r2SCAN predicts that a neutral fluorine interstitial in Ba4P2S [I41/amd] (28-atom supercell) has a largest displacement magnitude among host-lattice atoms of 0.356 angstrom.

HSEsol gives Y5LaC3Se3 [Cm] (remark: doubtful: it includes the strain energy of another functional's geometry) a mixing energy relative to Y2CSe and La2CSe in the R-3m structure of 18.99 meV atom⁻¹.

HSE06+D3(BJ) predicts that As substituting for Te in Nb2Se3Te [P-6m2] (1 in 6) has a DOS within ~0.4 eV of EF of 0.636 states/eV per atom.

LDA gives a (010)-oriented surface of ordered Ba0.2Sr0.8O [C2/m] (3.7 Å thick layer) an electron affinity χ of 0.42 eV.